Crystal	Space group	System	Functional	Result
RbCsHCl(11-20)	R3m	6.8 Å thick film	HSE12s	computed direct band gap 3.318 eV
Sr2Pb4TeSe5	C2	-	HSE06	volume 30.9 Å^3/atom